Calculations on TaMoC2 (P-6m2, hexagonal) with r2SCAN meta-GGA yield a density of states N(E) averaged over approximately EF ± 0.2 eV of 0.504 states/eV per atom and an average Fermi velocity of 3.751 10⁵ m/s.
With DFT-LDA, we obtain for HfPd7 (Fm-3m, cubic) (at 3 gigapascals) a density of states N(E) averaged over approximately EF ± 0.2 eV of 0.837 states/eV per atom.
With LAK, we obtain for Sr2Zn3Al5 (P-4m2, tetragonal) (remark: doubtful) a density of states N(E) averaged over approximately EF ± 0.2 eV of 0.316 states/eV per atom.
With optB88-vdW, we obtain for TaIr3Ga2 (P4/mmm, tetragonal) (at 5 gigapascals) a density of states N(E) averaged over approximately EF ± 0.2 eV of 0.293 states/eV per atom.